Computed values

Task: estimate the r2SCAN+rVV10 result for one Kr atom in amorphous SiO2 (at one cell's lowest site, centred 3.26 Å from the nearest atom of the undisturbed glass, closest contact Kr to O 3.30 Å, at rest) (remark: a learned potential made the glass).
Answer: guest harm. vib. freq. (highest, glass fixed) 60 cm-1, 2nd highest harmonic frequency of the guest (host atoms fixed) 50 cm-1 and 3rd highest harmonic vibrational wavenumber of the guest in the rigid glass 30 cm-1